DFT results

CrCoPd2 [P4/mmm] was studied in HSE06 (remark: doubtful: it relaxed to a cell whose proportions differ from the given one's by over 8%; without LO-TO splitting), where its highest Γ-point phonon frequency equals 237 1/cm.

Within revPBE0, MgCdTe2 [Cm] is found to have a calculated bandgap energy of 2.99 eV.

Al2NP [P3m1] (at a pressure of 3 GPa) was studied in PBEsol, where its V/N equals 14.6 Å³/atom.

CoRh [Amm2] (same cell size and shape as FeCo) was studied in r²SCAN (remark: doubtful: it relaxed to a cell whose proportions differ from the given one's by over 8%), where its net magnetic moment μ equals 1.36 μB per atom.

SrInSn4 [C2/m] was studied in PBEsol, where its lattice constant a equals 8.356 angstrom, its b-axis lattice constant equals 10.53 angstrom, its lattice parameter c equals 4.586 angstrom, its crystallographic density D_x equals 6.637 g cm⁻³, its average nearest-neighbour interatomic distance equals 3.101 angstrom and its mean interatomic distance between strontium and its 14 nearest neighbouring atoms equals 3.604 angstrom.

ZrRuSe [F-43m] was studied in r²SCAN, where its crystallographic density D_x equals 8.020 g cm⁻³, its average nearest-neighbour interatomic distance equals 2.632 angstrom, its lattice constant a equals 6.079 angstrom and its average Se-site bond length (4 nearest neighbors) equals 2.632 angstrom.

Within HSE06, BaCdO2 [P3_121] is found to have a crystallographic density D_x of 5.973 g cm⁻³, an average nearest-neighbour interatomic distance of 2.256 angstrom, a lattice constant a of 6.144 angstrom, a lattice parameter c of 7.187 angstrom and a mean interatomic distance between cadmium and its 4 nearest neighbouring atoms of 2.187 angstrom.

LiAgS [F-43m] was studied in LDA, where its softest optical mode frequency at q = 0 (negative if unstable) equals 162.9 1/cm.